DFT results

Calculations on a neutral Zr vacancy in ZrAgCu (P-6m2) (relative to the pure elements, supercell of 36 atoms) with HSE06 hybrid DFT (remark: doubtful: it includes the strain energy of another functional's geometry) yield a formation energy of 2.2 eV.

Calculations on a neutral Pd vacancy (site 5 of 7) in Pd14ZnAs (Amm2) (relative to the pure elements, supercell of 32 atoms) with MACE-MPA-0 (machine-learned potential) yield a formation energy of 1.2 eV.